BaSrHf2O6 [P4/mmm], -1.5% biaxial strain in the (001) plane
functional: DFT (LDA)
calculated electronic band gap: 3.47 eV